{"compound": "Cs3KTh2S6", "space_group": "C2/m, #12", "method": "r2SCAN+rVV10 shifted to the HSE06 gap", "onset of direct absorption at 1 per μm [eV]": 3.65, "computed onset above band gap [eV]": 0.74, "onset of direct absorption at 10 per μm [eV]": 4.01, "direct absorption at 589 nm [per μm]": 0.00, "efficiency of an ideal solar cell 0.5 μm thick by direct absorption [%]": 1.9}
{"compound": "Rb2SrCd2O4", "space_group": "C2/m, #12", "method": "r2SCAN meta-GGA", "field gradient Vzz (Rb) [×10²¹ V/m²]": 7.31, "field gradient's asymmetry (Rb)": 0.90, "quadrupole coupling size (Rb) [MHz]": 23.6, "highest NQR line (Rb) [MHz]": 13.3, "field gradient Vzz (Sr) [×10²¹ V/m²]": 6.26, "field gradient's asymmetry (Sr)": 0.29}